GGA-PBEsol gives AlAgMg$_{6}$ [No. 139] a lowest optical phonon at the zone centre (negative if imaginary) of 72.94 cm⁻¹.
PET-OMat-S (machine-learned potential) predicts that Ga$_{3}$Rh$_{4}$Sc [No. 166] has a lowest optical phonon at the zone centre (negative if imaginary) of 107.3 cm⁻¹.
GGA-PBEsol gives Ag$_{3}$Sc$_{2}$ [No. 139] a lowest optical phonon at the zone centre (negative if imaginary) of 92.66 cm⁻¹.
SevenNet-0 (machine-learned potential) gives Hf$_{4}$NO [No. 14] a lowest optical phonon at the zone centre (negative if imaginary) of -126.9 cm⁻¹.
SevenNet-l3i5 (machine-learned potential) gives GaIn$_{2}$Mg$_{3}$ [No. 65] a lowest optical phonon at the zone centre (negative if imaginary) of 52.23 cm⁻¹.
GGA-PBEsol gives PbGeTeO$_{6}$ [No. 149] a lowest optical phonon at the zone centre (negative if imaginary) of 78.66 cm⁻¹.
GGA-PBEsol predicts that MgRh3In2 [P4/mmm] has a lowest optical phonon at the zone centre (negative if imaginary) of 91.15 cm⁻¹.
GGA-PBEsol predicts that NbYSi [No. 139] has a lowest optical phonon at the zone centre (negative if imaginary) of 116.3 cm⁻¹.
rVV10 predicts that TaZr$_{3}$Te$_{8}$ [No. 166] has a lowest optical phonon at the zone centre (negative if imaginary) of 49.49 cm⁻¹.
SevenNet-l3i5 (machine-learned potential) gives La$_{2}$OS$_{2}$ [No. 36] a lowest optical phonon at the zone centre (negative if imaginary) of 66.90 cm⁻¹.
GGA-PBEsol predicts that In$_{2}$Sc$_{4}$O [No. 139] has a lowest optical phonon at the zone centre (negative if imaginary) of 87.02 cm⁻¹.
GGA-PBEsol gives BaLi$_{2}$GeO$_{4}$ [No. 121] a lowest optical phonon at the zone centre (negative if imaginary) of 132.6 cm⁻¹.
MACE-MPA-0+D3(BJ) (machine-learned potential) predicts that SnSrS$_{3}$ [No. 148] has a lowest optical phonon at the zone centre (negative if imaginary) of 73.08 cm⁻¹.
GGA-PBEsol predicts that Ga$_{3}$Co$_{4}$V [No. 139] has a lowest optical phonon at the zone centre (negative if imaginary) of 148.5 cm⁻¹.
MACE-MPA-0 (machine-learned potential) gives Ba4PBiO [I4mm] a lowest optical phonon at the zone centre (negative if imaginary) of 31.83 cm⁻¹.
PET-OMAD-S (machine-learned potential) predicts that Zn$_{2}$AuLa$_{8}$ [No. 12] has a lowest optical phonon at the zone centre (negative if imaginary) of -27.54 cm⁻¹.
GGA-PBEsol gives B$_{5}$P$_{2}$AsSb$_{2}$ [No. 160] a lowest optical phonon at the zone centre (negative if imaginary) of 73.24 cm⁻¹, a mean electronic relative permittivity of 10.46 and a long-wavelength refractive index (mean over directions) of 3.234.
MACE-MPA-0 (machine-learned potential) predicts that TlAcSe$_{2}$ [No. 166] has a lowest optical phonon at the zone centre (negative if imaginary) of 30.05 cm⁻¹.
GGA-PBEsol predicts that AlPtCoIr [No. 99] has a lowest optical phonon at the zone centre (negative if imaginary) of 82.52 cm⁻¹.
PET-MAD-S 1.6+D3(BJ) (machine-learned potential) predicts that Hg2InSe [C2/m] has a lowest optical phonon at the zone centre (negative if imaginary) of 22.37 cm⁻¹.
GGA-PBEsol predicts that AlTaTiN [No. 187] has a lowest optical phonon at the zone centre (negative if imaginary) of 71.61 cm⁻¹.
r²SCAN gives ZnCo$_{6}$Ti$_{5}$ [No. 71] a lowest optical phonon at the zone centre (negative if imaginary) of 131.2 cm⁻¹.
MACE-MPA-0 (machine-learned potential) gives Pt2CuAl [I4/mmm] a lowest optical phonon at the zone centre (negative if imaginary) of 89.91 cm⁻¹.
MEAM (force field) predicts that AlNi$_{5}$ [No. 59] (remark: doubtful: it relaxed to a cell whose proportions differ from the given one's by over 8%) has a lowest optical phonon at the zone centre (negative if imaginary) of 132.2 cm⁻¹.
SevenNet-l3i5 (machine-learned potential) predicts that V2CS [R-3m] has a lowest optical phonon at the zone centre (negative if imaginary) of 194.8 cm⁻¹.
PET-MAD-S 1.6 (machine-learned potential) gives ordered Ga$_{0.2}$Al$_{0.8}$Sb [No. 119] a lowest optical phonon at the zone centre (negative if imaginary) of 47.13 cm⁻¹.
EAM (force field) gives Fe2Co2Al [R-3m] a lowest optical phonon at the zone centre (negative if imaginary) of 172.1 cm⁻¹.
PET-MAD-S 1.6 (machine-learned potential) predicts that AuPd$_{5}$Mg$_{4}$ [No. 123] has a lowest optical phonon at the zone centre (negative if imaginary) of 51.81 cm⁻¹.
rVV10 gives LuH$_{2}$Br [No. 166] a lowest optical phonon at the zone centre (negative if imaginary) of 44.50 cm⁻¹.
GGA-PBEsol gives BeSiSb$_{2}$ [No. 122] a lowest optical phonon at the zone centre (negative if imaginary) of 75.25 cm⁻¹.
MACE-MPA-0 (machine-learned potential) predicts that W$_{4}$VSi$_{3}$ [No. 140] has a lowest optical phonon at the zone centre (negative if imaginary) of 74.01 cm⁻¹.
GGA-PBEsol gives NiPt$_{4}$Co$_{3}$ [No. 139] a lowest optical phonon at the zone centre (negative if imaginary) of 86.62 cm⁻¹.